Computed values

Formula & Space group & Functional & Result \\
\hline
alpha-quartz-type GaAsO4 & #152 & r2SCAN & n-type DOS effective mass 0.43 m0; electron effective density of states (Nc) at room temperature 7.1e+18 cm^-3; energy offset of the second conduction band from the first 1.32 eV; hole mass 12 m0; valence-band density-of-states effective mass 25 m0; effective DOS Nv (T = 300 K) 3.1e+21 cm^-3 \\
K2Pd3S4 & #70 & r2SCAN & n-type DOS effective mass 3.6 m0; electron effective density of states (Nc) at room temperature 1.7e+20 cm^-3; energy offset of the second conduction band from the first 0.13 eV; hole mass 6.9 m0; valence-band density-of-states effective mass 6.6 m0; effective DOS Nv (T = 300 K) 4.3e+20 cm^-3 \\
Rb2SrCl6 & #12 & r²SCAN+rVV10 & n-type DOS effective mass 23 m0; electron effective density of states (Nc) at room temperature 2.8e+21 cm^-3; energy offset of the second conduction band from the first 2.35 eV; hole mass 8.6 m0; valence-band density-of-states effective mass 11 m0; effective DOS Nv (T = 300 K) 8.7e+20 cm^-3 \\
Sm2DyErN4 & #10 & r2SCAN & n-type DOS effective mass 0.45 m0; electron effective density of states (Nc) at room temperature 7.6e+18 cm^-3; energy offset of the second conduction band from the first 0.00 eV; hole mass 0.48 m0; valence-band density-of-states effective mass 1.0 m0; effective DOS Nv (T = 300 K) 2.5e+19 cm^-3 \\
C7H14BrNO & #2 & r²SCAN+rVV10 & n-type DOS effective mass 6.5 m0; electron effective density of states (Nc) at room temperature 4.2e+20 cm^-3; energy offset of the second conduction band from the first 0.07 eV; hole mass 6.3 m0; valence-band density-of-states effective mass 14 m0; effective DOS Nv (T = 300 K) 1.3e+21 cm^-3 \\
Pm6ReO12 & #148 & r2SCAN & n-type DOS effective mass 6.7 m0; electron effective density of states (Nc) at room temperature 4.3e+20 cm^-3; energy offset of the next same-spin conduction band 0.00 eV; spin splitting between the conduction band edges 0.32 eV; hole mass 14 m0; valence-band density-of-states effective mass 11 m0 \\
ordered LaI2.5Cl0.5 & #6 & r²SCAN+rVV10 & n-type DOS effective mass 4.3 m0; electron effective density of states (Nc) at room temperature 2.2e+20 cm^-3; energy offset of the second conduction band from the first 0.08 eV; hole mass 1.4 m0; valence-band density-of-states effective mass 1.4 m0; effective DOS Nv (T = 300 K) 4e+19 cm^-3 \\
Cs2LiYBr6 & #225 & r²SCAN+rVV10 & n-type DOS effective mass 3.7 m0; electron effective density of states (Nc) at room temperature 1.8e+20 cm^-3; energy offset of the second conduction band from the first 0.00 eV; hole mass 1.6 m0; valence-band density-of-states effective mass 6.3 m0; effective DOS Nv (T = 300 K) 4e+20 cm^-3 \\
Sr3(PO4)2 & #64 & r2SCAN & n-type DOS effective mass 0.50 m0; electron effective density of states (Nc) at room temperature 9e+18 cm^-3; energy offset of the second conduction band from the first 0.57 eV; hole mass 21 m0; valence-band density-of-states effective mass 15 m0; effective DOS Nv (T = 300 K) 1.4e+21 cm^-3 \\
Ba2ZnB2S6 & C2/m & r2SCAN & n-type DOS effective mass 1.5 m0; electron effective density of states (Nc) at room temperature 4.4e+19 cm^-3; energy offset of the second conduction band from the first 1.01 eV; hole mass 0.83 m0; valence-band density-of-states effective mass 2.1 m0; effective DOS Nv (T = 300 K) 7.9e+19 cm^-3 \\
Y2Ag5F12 & #12 & r2SCAN & n-type DOS effective mass 17 m0; electron effective density of states (Nc) at room temperature 1.8e+21 cm^-3; energy offset of the next same-spin conduction band 1.27 eV; valence-band density-of-states effective mass 14 m0; effective DOS Nv (T = 300 K) 1.4e+21 cm^-3; energy separation to the next valence band of the same spin 0.04 eV \\
Fr2US3 & #12 & r²SCAN+rVV10 & n-type DOS effective mass 6.8 m0; electron effective density of states (Nc) at room temperature 4.5e+20 cm^-3; energy offset of the next same-spin conduction band 0.06 eV; spin splitting between the conduction band edges 1.01 eV; hole mass 5.4 m0; valence-band density-of-states effective mass 7.2 m0 \\
PdF4 & #43 & r2SCAN & n-type DOS effective mass 14 m0; electron effective density of states (Nc) at room temperature 1.2e+21 cm^-3; energy offset of the second conduction band from the first 0.23 eV; hole mass 9.2 m0; valence-band density-of-states effective mass 8.7 m0; effective DOS Nv (T = 300 K) 6.5e+20 cm^-3 \\
MnF2·2H2O & #12 & r²SCAN+U+rVV10 & n-type DOS effective mass 0.51 m0; electron effective density of states (Nc) at room temperature 9.2e+18 cm^-3; energy offset of the next same-spin conduction band 1.21 eV; hole mass 16 m0; valence-band density-of-states effective mass 15 m0; effective DOS Nv (T = 300 K) 1.4e+21 cm^-3 \\
C28H36N2 & #2 & r²SCAN+rVV10 & n-type DOS effective mass 9.0 m0; electron effective density of states (Nc) at room temperature 6.8e+20 cm^-3; energy offset of the second conduction band from the first 0.06 eV; hole mass 18 m0; valence-band density-of-states effective mass 11 m0; effective DOS Nv (T = 300 K) 9.6e+20 cm^-3 \\
FrCuCl6 & #2 & r²SCAN+rVV10 & n-type DOS effective mass 13 m0; electron effective density of states (Nc) at room temperature 1.1e+21 cm^-3; energy offset of the second conduction band from the first 1.62 eV; hole mass 4.3 m0; valence-band density-of-states effective mass 8.4 m0; effective DOS Nv (T = 300 K) 6.1e+20 cm^-3 \\
Sr2Sb2S5 & #14 & r²SCAN+rVV10 & n-type DOS effective mass 3.0 m0; electron effective density of states (Nc) at room temperature 1.3e+20 cm^-3; energy offset of the second conduction band from the first 0.00 eV; hole mass 0.83 m0; valence-band density-of-states effective mass 2.2 m0; effective DOS Nv (T = 300 K) 8e+19 cm^-3 \\
KLaMnTe3 & #63 & r²SCAN+rVV10 & n-type DOS effective mass 4.2 m0; electron effective density of states (Nc) at room temperature 2.2e+20 cm^-3; energy offset of the next same-spin conduction band 0.00 eV; hole mass 1.8 m0; valence-band density-of-states effective mass 3.2 m0; effective DOS Nv (T = 300 K) 1.4e+20 cm^-3 \\
Rb4CuAuAs2 & #12 & r²SCAN+rVV10 & n-type DOS effective mass 0.50 m0; electron effective density of states (Nc) at room temperature 8.7e+18 cm^-3; energy offset of the second conduction band from the first 0.27 eV; hole mass 2.9 m0; valence-band density-of-states effective mass 2.7 m0; effective DOS Nv (T = 300 K) 1.1e+20 cm^-3 \\
Na3Tl3PbCl8 & #166 & r²SCAN+rVV10 & n-type DOS effective mass 0.59 m0; electron effective density of states (Nc) at room temperature 1.1e+19 cm^-3; energy offset of the second conduction band from the first 0.68 eV; hole mass 2.7 m0; valence-band density-of-states effective mass 5.2 m0; effective DOS Nv (T = 300 K) 3e+20 cm^-3 \\
CsRb2I2Br & I4/mmm & r²SCAN+rVV10 & n-type DOS effective mass 0.36 m0; electron effective density of states (Nc) at room temperature 5.3e+18 cm^-3; energy offset of the second conduction band from the first 0.61 eV; hole mass 2.7 m0; valence-band density-of-states effective mass 5.2 m0; effective DOS Nv (T = 300 K) 3e+20 cm^-3 \\
LiTl(BF4)2 & R-3 & r2SCAN & n-type DOS effective mass 1.1 m0; electron effective density of states (Nc) at room temperature 2.7e+19 cm^-3; energy offset of the second conduction band from the first 1.70 eV; hole mass 6.0 m0; valence-band density-of-states effective mass 15 m0; effective DOS Nv (T = 300 K) 1.4e+21 cm^-3 \\
Mn2FeAlO6 & #1 & r²SCAN+U & n-type DOS effective mass 1.9 m0; electron effective density of states (Nc) at room temperature 6.4e+19 cm^-3; energy offset of the next same-spin conduction band 0.68 eV; spin splitting between the conduction band edges 2.32 eV; hole mass 2.1 m0; valence-band density-of-states effective mass 3.0 m0 \\
C5H6N4O & #4 & r²SCAN+rVV10 & n-type DOS effective mass 4.6 m0; electron effective density of states (Nc) at room temperature 2.5e+20 cm^-3; energy offset of the second conduction band from the first 0.00 eV; hole mass 21 m0; valence-band density-of-states effective mass 10 m0; effective DOS Nv (T = 300 K) 8.4e+20 cm^-3 \\
Li6O(AsO4)I & #216 & r2SCAN & n-type DOS effective mass 0.53 m0; electron effective density of states (Nc) at room temperature 9.8e+18 cm^-3; energy offset of the second conduction band from the first 2.73 eV; hole mass 9.8 m0; valence-band density-of-states effective mass 19 m0; effective DOS Nv (T = 300 K) 2e+21 cm^-3 \\
B-Ta2O5 & - & r2SCAN & n-type DOS effective mass 5.9 m0; electron effective density of states (Nc) at room temperature 3.6e+20 cm^-3; energy offset of the second conduction band from the first 0.23 eV; hole mass 4.0 m0; valence-band density-of-states effective mass 4.7 m0; effective DOS Nv (T = 300 K) 2.6e+20 cm^-3 \\
Na2DyPuO6 & #146 & r2SCAN & n-type DOS effective mass 9.8 m0; electron effective density of states (Nc) at room temperature 7.7e+20 cm^-3; energy offset of the next same-spin conduction band 0.00 eV; hole mass 4.0 m0; valence-band density-of-states effective mass 12 m0; effective DOS Nv (T = 300 K) 9.9e+20 cm^-3 \\
Ag2AuNpO6 & C2/m & r2SCAN & n-type DOS effective mass 3.3 m0; electron effective density of states (Nc) at room temperature 1.5e+20 cm^-3; energy offset of the second conduction band from the first 0.05 eV; hole mass 2.3 m0; valence-band density-of-states effective mass 2.6 m0; effective DOS Nv (T = 300 K) 1e+20 cm^-3 \\
Ba6RhN2Cl3 & #12 & r²SCAN+rVV10 & n-type DOS effective mass 3.8 m0; electron effective density of states (Nc) at room temperature 1.8e+20 cm^-3; energy offset of the second conduction band from the first 0.31 eV; hole mass 2.7 m0; valence-band density-of-states effective mass 4.5 m0; effective DOS Nv (T = 300 K) 2.4e+20 cm^-3 \\
PtHBr & #40 & r²SCAN+rVV10 & n-type DOS effective mass 3.4 m0; electron effective density of states (Nc) at room temperature 1.6e+20 cm^-3; energy offset of the second conduction band from the first 0.54 eV; hole mass 2.0 m0; valence-band density-of-states effective mass 6.7 m0; effective DOS Nv (T = 300 K) 4.3e+20 cm^-3 \\
C15H10BrClO2S & P-1 & r²SCAN+rVV10 & n-type DOS effective mass 4.5 m0; electron effective density of states (Nc) at room temperature 2.4e+20 cm^-3; energy offset of the second conduction band from the first 0.01 eV; hole mass 17 m0; valence-band density-of-states effective mass 11 m0; effective DOS Nv (T = 300 K) 8.7e+20 cm^-3 \\
CsGdZnTe3 & #63 & r²SCAN+rVV10 & n-type DOS effective mass 3.0 m0; electron effective density of states (Nc) at room temperature 1.3e+20 cm^-3; energy offset of the next same-spin conduction band 0.00 eV; hole mass 0.51 m0; valence-band density-of-states effective mass 0.86 m0; effective DOS Nv (T = 300 K) 2e+19 cm^-3 \\